Simulation summary

Task: estimate the r2SCAN+rVV10 result for the band of the antisymmetric Hf-O stretch of OH bonded to two Hf (the higher in wavenumber of 2 such; one mode per cell) at the reacting site after the step O-HfCl3* + H2O → O-HfCl2(OH)* + HCl (earlier: HfCl4 binds at O-H and loses Cl as HCl) on amorphous HfO2 with 6.7 OH per nm² (1.2 nm² cell) (remark: not checked against measurements; one small patch, and a learned potential made the glass; the product may have lower forms; less sure, as it couples to atoms that were held).
Answer: IR intensity per cell with the field normal to the surface 14 km/mol

Task: estimate the HSE06 ΔSCF on r2SCAN+rVV10 geometries result for an F atom (bonded to N of the surface) of reacted ClF3 (split into ClF2 (with no bond to the surface) and F (on N)) on β-Si3N4(0001) with 6.0 NH2 and 6.0 NH per nm² (coverage 0.67 per nm²) (remark: not checked against measurements; other products may be lower; less sure, as electrons probably drifted into a level that the hole pulls down).
Answer: core-level F 1s binding-energy shift relative to F bonded to Cl in gaseous ClF<sub>3</sub>, a mean over 3 such atoms -2.17 eV

Q: What does HSE06-D3(BJ)//r2SCAN+rVV10 give for the etch step (*O)SiF3 + F(g) → *O• + SiF4(g) (F• breaking the last Si-O back bond, from the Si side; once the site has reacted with 1 HF) on am-SiO<sub>2</sub> with 4.1 F per nm² of surface (at a site where one Si atom starts bonded to F at 1.56, F at 1.56, F at 1.57, O at 1.60 Å, 1.45 nm² cell) (remark: not checked against measurements; one patch of a glass that a learned potential made; one site of one small amorphous model; the surface is metastable, as it has a lower form)?
A: The initial-state adsorption energy E<sub>ads</sub> (negative values indicate binding) is -0.05 eV, the reaction energy from the separated reactants to the separated products is -0.54 eV, the energy of reaction from the isolated reactants to the adsorbed products, without desorption is -0.80 eV and the energy of the desorbed gaseous product relative to its adsorbed state is 0.25 eV.

Task: estimate the rev-vdW-DF2 result for SiHI2 adsorbed on Si-terminated Mo3Si(110) precovered with 3.7 PF3 per nm² (1.35 nm² cell) (remark: the layer rearranges into a higher form than its reference, and a lower one may exist; an adsorbed state may be short-lived).
Answer: q<sub>Bader</sub>(ads) -0.08 e, adsorption-induced work function shift Δφ -0.13 eV and highest harmonic vibrational frequency of the adsorbate 2158 1/cm

Q: What does LAK on r2SCAN geometries give for an O atom (of a hydroxyl; neighbours Zn at 1.96 Å (which has 4 O), Zn at 2.06 Å (4 O), In at 2.24 Å (5 O); H at 0.979 Å; 0.98 Å from the defect) at interstitial H (charge -1; as a hydroxyl; nearest metals Zn at 2.2 Å, In at 2.3 Å, In at 2.4 Å, In at 2.6 Å and Zn at 2.7 Å) in amorphous In-Zn oxide (In:Zn = 2:1) (remark: such values missed their lab check; a learned potential made the glass; it may ionize in a larger cell; metals trap two of the electrons, and in HSE06 such forms are almost never as stable as charge +1; includes a lasting rearrangement of the glass; the sign means little, as η is near 1)?
A: The C_Q(¹⁷O) is 5.81 MHz and the asymmetry η<sub>Q</sub> of the quadrupole coupling tensor is 0.96.

Q: What does r2SCAN give for interstitial O near the a-Al<sub>2</sub>O<sub>3</sub>/a-SiO<sub>2</sub> interface (5.6 Å into the amorphous SiO2 from interface 1, bonded to 1 O + 1 Si at charge +1, bonded to 2 Si at charge -2) (remark: one site in one model; shallow levels aren't counted)?
A: The preferred charge state for a Fermi level at the valence band top of amorphous Al<sub>2</sub>O<sub>3</sub> is 0.00 e and the stable charge state at the CBM of amorphous Al<sub>2</sub>O<sub>3</sub> is -2 e.

Task: estimate the PBEsol ΔSCF on r2SCAN+rVV10 geometries result for a surface Mg atom (bonded to 3 O, and to Cl of the adsorbate; 0.4 Å above the adsorbate-free surface's top heavy atom) beside the adsorbed product of the step TiCl4 → TiCl3* + Cl* on clean MgO(100) (coverage 0.71 per nm²) (remark: its lab check passed, but had no case like this; the product may have lower forms).
Answer: Mg 2p3/2 binding energy shift relative to the substrate peak 0.50 eV

Task: estimate the RPBE//rev-vdW-DF2 result for the dissociation of adsorbed SiH<sub>3</sub>N(CH<sub>3</sub>)<sub>2</sub> into adsorbed SiH<sub>2</sub>N(CH<sub>3</sub>)<sub>2</sub> and adsorbed H on the Si-terminated (111) surface of CoSi<sub>2</sub> precovered with 4.0 cyclopentadienyl (Cp) per nm² (1.49 nm² cell) (remark: an adsorbed state may be short-lived; the layer has a lower arrangement that the search missed; the saddle has no imaginary mode on a rigid slab; the layer rearranges into a higher form than its reference, and a lower one may exist; the reactant is unbound in this method, so this means little).
Answer: reaction barrier measured from the adsorbed reactant 1.97 eV

Task: estimate the r2SCAN result for a Ga atom (with a share of the trapped electrons; neighbours O at 1.95, 1.98, 2.05 and 2.15 Å; nearest metal Zn at 2.75 Å; 1.56 Å from the defect) at an O vacancy with one H 3.0 Å away (charge -1; as H on metal; the missing O was bonded to 1 Ga and 2 Zn; the metals nearest to the vacant site are Ga at 1.6 Å, Zn at 1.7 Å, Zn at 2.0 Å, Zn at 3.0 Å and Zn at 3.2 Å) in a-InGaZnO (In:Ga:Zn = 5:1:3) (remark: not checked against measurements; a learned potential made the glass; it may ionize in a larger cell; metals trap two of the electrons, and in HSE06 such forms are almost never as stable as charge +1; without the cell's charged background, about 0.2 eV higher per unit of positive charge; with the core hole its sign may differ).
Answer: initial-state contribution to the Ga 1s binding energy shift from the average over Ga atoms in the defect-free film 0.42 eV and Ga 1s binding energy shift without final-state effects, relative to the same atom in the absence of the defect 0.19 eV

Q: What does r2SCAN-D4//ωB97X-D3(BJ) give for the gas-phase dissociative electron attachment e⁻ + AsH(NEtMe)2 → As(NEtMe)2⁻ + H (remark: not checked against measurements)?
A: The thermodynamic threshold energy at 0 K is 1.96 eV.

Q: What does ωB97X-D3(BJ) give for the gas-phase abstraction SiH2I2 + CF3 → SiHI2 + CHF3?
A: The d(Si-H) for the reacting bond of reactant 1 is 1.48 Å, the first-reactant Mayer bond order for the Si–H bond that undergoes reaction is 0.94 and the Hirshfeld partial charge on the Si atom of the first reactant is 0.24 e.

Q: What does r2SCAN give for an In atom (bonded to 6 O; 2.48 Å from the defect) at interstitial H (charge +1; as a hydroxyl; nearest metals Zn at 2.4 Å, In at 2.5 Å, Zn at 2.5 Å, In at 2.6 Å and Zn at 2.7 Å) in amorphous In-Ga-Zn oxide (In:Ga:Zn = 1:1:4) (remark: not checked against measurements; a learned potential made the glass; includes a lasting rearrangement of the glass; without the cell's charged background, about 0.2 eV higher per unit of positive charge; with the core hole its sign may differ)?
A: The initial-state contribution to the In 1s binding energy shift from the average over In atoms in the defect-free film is 0.06 eV and the In 1s binding energy shift without final-state effects, relative to the same atom in the absence of the defect is 0.25 eV.

Task: estimate the HISS result for V_O with added H near the a-HfO<sub>2</sub>/a-SiO<sub>2</sub> interface (0.8 Å into the amorphous SiO2 from interface 1) (remark: one site in one model; a nearby site is lower; a lower state of another sort isn't counted; the passivant doesn't stay bonded at the defect; not checked against measurements).
Answer: E<sub>b</sub>(H) at E<sub>F</sub> = E<sub>V</sub> of a-HfO<sub>2</sub> (vs. free H atom, E<sub>b</sub> > 0 means bound) 5.46 eV

Task: estimate the binary-encounter-Bethe (BEB) theory on G0W0 levels//ωB97X-D3(BJ) result for gaseous GeCl4(NH3) (name: amminetetrachlorogermanium) (remark: this method missed its lab check).
Answer: maximum total EI cross section 20.1 Å²

Task: estimate the B3LYP-D4/C-PCM result for the second transition state in the aqueous cleavage of the B-O bond of B(OH)2-OSi(OH)3 (a cluster model of borosilicate glass) by HF (2 further explicit waters, etchant at 1 mol/L, associative path; at this point: H transfer).
Answer: B–O(leaving group) distance 1.559 Å and unsigned wavenumber of the imaginary mode 263 1/cm

Task: estimate the r2SCAN result for a Ga atom (bonded to 5 O; 3.41 Å from the defect) at an O vacancy (charge 0; the missing O was bonded to 3 Ga; nearest metals Ga at 1.5 Å, Ga at 1.6 Å, Ga at 2.3 Å, Ga at 3.4 Å and Ga at 3.4 Å) in amorphous Ga-Zn oxide (Ga:Zn = 5:1) (remark: not checked against measurements; a learned potential made the glass; with the core hole its sign may differ).
Answer: initial-state contribution to the Ga 1s binding energy shift from the average over Ga atoms in the defect-free film 0.01 eV and Ga 1s binding energy shift without final-state effects, relative to the same atom in the absence of the defect -0.09 eV

Q: What does r2SCAN ΔSCF on r2SCAN+rVV10 geometries give for a Sn atom (in C5H14NOSn; bonded to O, C and N, and to 2 O of the surface) of the adsorbed product of the step O-Sn(iPr)(NMe2)2* + H2O → O-Sn(iPr)(NMe2)(OH)* + HNMe2 (earlier: Sn(iPr)(NMe2)3 binds at O-H and loses NMe2 as HNMe2) on amorphous InGaZnO<sub>4</sub> with 6.9 OH groups/nm² (coverage 0.86 per nm²) (remark: not checked against measurements; one small patch, and a learned potential made the glass; the surface is metastable, as it has a lower form; the product may have lower forms)?
A: The core-level Sn 3d5/2 binding-energy shift (relative to Sn bonded to 3 N and C in gaseous Sn(iPr)(NMe2)3) is -0.13 eV, the initial-state part of the Sn 3d5/2 shift (relative to Sn bonded to 3 N and C in gaseous Sn(iPr)(NMe2)3) is 0.64 eV and the final-state (screening) part of the Sn 3d5/2 shift (relative to Sn bonded to 3 N and C in gaseous Sn(iPr)(NMe2)3) is -0.77 eV.

Q: What does r2SCAN give for ZnTe (F-43m) (in tension along [111], other stresses relaxed)?
A: The E (small strain) is 83 GPa.

Q: What does HISS give for In on Hf's site near the interface of amorphous HfO2 on amorphous In2O3 (0.4 Å into the amorphous HfO2 from interface 1, at a site bonded to 6 O) (remark: one site in one model; shallow levels aren't counted)?
A: The preferred charge state for a Fermi level at the valence band top of amorphous In<sub>2</sub>O<sub>3</sub> is 1 e and the stable charge state at the CBM of amorphous In<sub>2</sub>O<sub>3</sub> is -1 e.

Q: What does HSE06 (relaxed in HSE06) give for H interstitial in amorphous In-W-O (In:W = 14:1) (mean over sites) (remark: a learned potential made the glass; not checked against measurements; in r2SCAN it would probably ionise first at most sites)?
A: The smallest activation energy for an elementary H jump between metal cations, charge state -1 is 0.93 eV.

Q: What does transition-state theory on HSE06-D3(BJ)//r2SCAN+rVV10 give for the ligand transfer F* + AlCl2(CH3) → Cl* + AlFCl(CH3), which hands Cl to a top Al atom (originally bonded to 2 O and 2 F) on surface-fluorinated α-Al<sub>2</sub>O<sub>3</sub>(0001), 10.2 F nm⁻² (1.37 nm² cell) (remark: r2SCAN+rVV10 missed its lab check on barriers; a higher saddle may lie on the way; a lower path may exist; the products lie above the transition state; the starting site has a lower form)?
A: The log10 of the surface reaction rate constant in s⁻¹ at 150 °C, from the adsorbed state is 4.6, the log10 of the surface reaction rate constant in s⁻¹ at 250 °C, from the adsorbed state is 6.2 and the log10 of the surface reaction rate constant in s⁻¹ at 350 °C, from the adsorbed state is 7.2.

Q: What does r2SCAN give for a Zn atom (bonded to 4 O; 3.58 Å from the defect) at an O vacancy holding one H (charge +1; as H on metal; the missing O was bonded to 2 In and 2 Ga; nearest metals Ga at 1.9 Å, In at 2.3 Å, Ga at 2.5 Å, In at 2.8 Å and Ga at 3.6 Å) in a-InGaZnO (In:Ga:Zn = 2:3:1) (remark: such values missed their lab check; a learned potential made the glass)?
A: The ⁶⁷Zn NQCC (C_Q) is 31.4 MHz and the asymmetry η<sub>Q</sub> of the quadrupole coupling tensor is 0.58.

Task: estimate the HSE06 result for the P21/c monoclinic phase of ZrO<sub>2</sub> with Si dopants on 3.12% of cation sites and Ce co-dopants on 3.12% (stress-free, one quasi-random Zr30SiCeO64 cell) (remark: not checked against measurements).
Answer: orientationally averaged ε<sub>∞</sub> 4.49

Task: estimate the HSE06 on r2SCAN+rVV10 geometries result for antipolar orthorhombic (Pbca) ZrO2 with Ce on 12.5% of the cation sites (clamped to the polar phase's (001) plane at -2% biaxial strain, in its own lowest orientation, one quasi-random Zr28Ce4O64 cell) (remark: not checked against measurements).
Answer: highest occupied electronic level measured from that of the polar Pca2_1 film, with energies lined up at the anions -0.16 eV and ΔE<sub>CBM</sub> vs polar Pca21 film (anion alignment) -0.15 eV